We ran r²SCAN on MgBeO2 (Cmc21) and found that its calculated bandgap is 5.3 eV. We ran r²SCAN on K2InGaO4 (I-4) and found that its net magnetic moment μ is 0.0 Bohr magnetons per atom. We ran r²SCAN+rVV10 on Ba2Mn2Zn2As2Te3 (I-4m2) and found that its volume per atom is 27 Å^3/atom. We ran r²SCAN+rVV10 on Li5InTe4 (P-42m) and found that its net magnetic moment μ is 0.0 Bohr magnetons per atom. When AlSi2C2N (P63mc) is calculated with diffusion Monte Carlo on cohesion (with LDA's fixed nodes), the DMC cohesive energy is 6.28 eV/atom. When RhTaMoO7 (C2) is calculated with r²SCAN+rVV10, the net magnetic moment μ is 0.0 Bohr magnetons per atom. We ran r²SCAN on HfTiCr2Mn2 (Imm2) (remark: the magnetic order is undecided) and found that its net magnetic moment μ is 0.0 Bohr magnetons per atom. When ErH2(BH4) (P-1) is calculated with HSE06+D3, the volume per atom is 8 Å^3/atom. We ran HSE06 on BaLa2Re4O12 (Pm) and found that its calculated bandgap is 2.3 eV. When the (100) surface of Si4C2ON2 (Pnma) is calculated with r²SCAN, the ionization energy is 6.8 eV. We ran r²SCAN+U on CuPdO2 (I41/amd) and found that its highest magnetic moment on any atom is 0.60 μB, its magnetization is 0.00 T and its energy advantage of parallel spin alignment over the best alternative arrangement is -13.7 meV per magnetic atom. We ran r²SCAN on the (100) surface of Li2Mn2GeO5 (P21) and found that its surface energy per unit area is 0.9 J m⁻². We ran r²SCAN on the (111) surface of elpasolite cesium silver indium chloride and found that its surface energy per unit area is 0.2 J m⁻². When BeScON (Pca21) is calculated with r²SCAN, the Debye-averaged speed of sound is 6.35 km s⁻¹, the maximum sound velocity over all directions is 10.68 km s⁻¹, the slowest speed of sound in any crystal direction is 4.29 km s⁻¹, the characteristic acoustic impedance of the polycrystalline material is 36.5 MRayl and the minimum lattice thermal conductivity at 300 K (Cahill model) is 1.69 W/(m K). When Y2Sn2Te (Amm2) is calculated with r²SCAN, the volume per atom is 28 Å^3/atom. When Sr2CoTeSe5 (Pnma) is calculated with r²SCAN, the highest magnetic moment on any atom is 2.19 μB, the magnetization is 0.00 T and the energy advantage of parallel spin alignment over the best alternative arrangement is -15 meV per magnetic atom. When BiInTeSe (R-3m) is calculated with r²SCAN+rVV10, the shear modulus μ is 24 GPa and the elastic modulus (E) is 59 GPa. We ran r²SCAN on La2CuSiN4 (P-1) (remark: the magnetic order is undecided) and found that its net magnetic moment μ is 0.0 Bohr magnetons per atom. We ran r²SCAN+DMFT at 600 K with a fixed double counting on Zr4CoPd4Pb4 (P-43m) (double counting: fixed, bands: r2scan, kelvin: 600) and found that its magnetic-ion character at the poorer band edge in DMFT, set to 0 if gapless or if a wide band determines the gap is 0.00 %. When MgTaSbO6 (Pna21) is calculated with r²SCAN+rVV10, the volume per atom is 11 Å^3/atom. We ran r²SCAN on Zr3OsB4 (Pmmm) and found that its bulk modulus is 236 GPa. We ran r²SCAN+rVV10 on Cu3Sb2 (I4/mmm) and found that its density ρ is 8.40 g/cm3, its signed distance to the hull of all other phases (positive above) is 40 meV per atom, its atomization energy per atom is 3.56 eV/atom and its D(EF) is 0.39 per eV per atom. We ran rev-vdW-DF2 on Hf3Te7 (P-3) and found that its volume per atom is 30 Å^3/atom. We ran r²SCAN on Hf5C4O (C2/m) and found that its shear modulus μ is 184 GPa and its elastic modulus (E) is 440 GPa. When WSeF2 (Pnnm) is calculated with r²SCAN+U+rVV10, the net magnetic moment μ is 0.0 Bohr magnetons per atom. When lithium tetrachloroaluminate (LiAlCl4) (I-4) is calculated with HSE06, the calculated lowest direct bandgap is 7.38 eV. When Ta4CoN2 (Cmcm) is calculated with r²SCAN, the formation energy per atom is -0.8 eV/atom. We ran r²SCAN+rVV10 on IrV2O7 (Cmmm) (remark: the magnetic order is undecided) and found that its net magnetic moment μ is 0.0 Bohr magnetons per atom. When the (107) surface of Sr2Mn2OSe2F2 (I4/mmm) is calculated with r²SCAN, the surface energy per unit area is 0.7 J m⁻². We ran r²SCAN+U on CuMg3O4 (Cmmm) and found that its shear modulus μ is 108 GPa and its elastic modulus (E) is 266 GPa. We ran r²SCAN on ZrNbMn3Zn (P-3m1) and found that its shear modulus μ is 79 GPa and its elastic modulus (E) is 188 GPa. When CuO (C2/c) is calculated with r²SCAN+U+rVV10, the density ρ is 6.90 g/cm3 and the signed distance to the hull of all other phases (positive above) is 67 meV per atom. Experimentally, CuO (monoclinic, C2/c) has a density of 6.45 g/cm³ (293 K).